Compound; Symmetry; Functional; Result
inverse perovskite La3SnN; -; r2SCAN+rVV10; "⟨V_Bader⟩(La) 24.3 Å3; ⟨V_Bader⟩(Sn) 44.2 Å3; ⟨V_Bader⟩(N) 14.6 Å3"
Cs2LaGaCl6; Fm-3m; HSE06 hybrid DFT; computed VBM–CBM gap 4.16 eV
Sc6Ge2SiSe3; C2/m; r2SCAN meta-GGA; "unscreened plasma frequency 2.45 eV; vF,rms 5.54 ×10⁵ m/s; bulk resistivity × electron mean free path 47.1 ×10⁻¹⁶ Ω m²; lowest Drude plasma frequency 2.22 eV; Drude plasma energy (maximum over directions) 2.60 eV; ρλ product along the best axis 41.8 ×10⁻¹⁶ Ω m²"
Sc3IrSi3; C2/m; HSE06 hybrid DFT; computed VBM–CBM gap 0.00 eV